DFT results

DFT-HSE06 run on Si–N–O glass (36.4 at.% Si, 18.2 at.% N and 45.5 at.% O), W_Si defect, arithmetic mean over sites (remark: this method missed its lab check in oxides; a learned potential made the glass; HSE06 spreads holes too much in silica; often inside a band) finished: +1 → +2 charge transition level above the valence band top, atoms fixed in the relaxed structure of charge state +1 = -0.69 eV, vertical defect level below Ec, charge state +1 to +2 = 6.14 eV
r2SCAN with HSE06's shift run on Ge₀.₂Sb₀.₂₄Te₀.₂₆Se₀.₃ glass (remark: a learned potential made the glass; this method failed a lab check: Tauc gap, between like materials) finished: calculated Tauc bandgap Eg = 0.780 eV
r2SCAN+rVV10 run on amorphous Si71Zr20B9 oxide (remark: a learned potential made the glass) finished: optical dielectric constant = 2.53, static dielectric constant ε0 = 5.74
r2SCAN+rVV10 run on amorphous Ti62Mg38 oxide (remark: a learned potential made the glass) finished: optical dielectric constant = 4.61, static dielectric constant ε0 = 23.3
r2SCAN+rVV10 run on amorphous Sn64Zr30Zn6 oxide (remark: a learned potential made the glass; this method failed its lab check; its conductivities tend to be low) finished: kAF (T = 300 K) = 0.859 W m-1 K-1, thermal diffusivity at 300 K = 0.351 mm²/s
r2SCAN+rVV10 run on non-crystalline La₂O₃–ZrO₂ (52.7 mol% La₂O₃, 47.3 mol% ZrO₂) (remark: a learned potential made the glass) finished: specific heat capacity in the harmonic approximation at 100 K = 0.176 J g⁻¹ K⁻¹, specific heat capacity in the harmonic approximation at 150 K = 0.252 J g⁻¹ K⁻¹, specific heat capacity in the harmonic approximation at 200 K = 0.304 J g⁻¹ K⁻¹, specific heat capacity in the harmonic approximation at 250 K = 0.340 J g⁻¹ K⁻¹, specific heat capacity in the harmonic approximation at 300 K = 0.364 J g⁻¹ K⁻¹, specific heat capacity in the harmonic approximation at 400 K = 0.393 J g⁻¹ K⁻¹
DFT-r2SCAN run on Sn₀.₆₅Zn₀.₃₅O₁.₆₅ glass (remark: a learned potential made the glass) finished: static dielectric constant ε0 = 14.385
DFT-r2SCAN run on Al–Mg–O glass (28.6 at.% Al, 14.3 at.% Mg and 57.1 at.% O), Naᵢ defect, averaged over sites, EF = E_VBM, μ_Na from bcc Na (remark: the same calculation in HSE06 failed its lab check; a learned potential made the glass) finished: defect formation enthalpy in charge state +1 = -2.25 eV, defect formation enthalpy in charge state 0 = 1.94 eV
r2SCAN with HSE06's shift run on Hf₀.₅₆Zr₀.₁₉Ta₀.₁₆Al₀.₀₉O₂.₀₃₅ glass (remark: a learned potential made the glass) finished: calculated Tauc bandgap Eg = 4.962 eV, refractive index (633 nm) = 2.103
a learned potential run on amorphous Si51Al34Y15 oxide finished: density = 2.844 g cm⁻³, number density of atoms = 72.707 atoms/nm³, average coordination number of the cations = 4.430
r2SCAN+rVV10 run on Si–N glass (82 at.% Si and 18 at.% N, density 2.577 g/cm³) (remark: a learned potential made the glass) finished: specific heat capacity in the harmonic approximation at 500 K = 0.858 J g⁻¹ K⁻¹, specific heat capacity in the harmonic approximation at 600 K = 0.890 J g⁻¹ K⁻¹
DFT-r2SCAN run on La–Si–O glass (18.2 at.% La, 18.2 at.% Si and 63.6 at.% O), P_Si defect, site-averaged, EF at the VBM, relative to black P and elemental Si (remark: the same calculation in HSE06 failed its lab check; a learned potential made the glass) finished: defect formation enthalpy in charge state +1 = -0.81 eV, defect formation enthalpy in charge state 0 = 3.22 eV, defect formation enthalpy in charge state -1 = 6.34 eV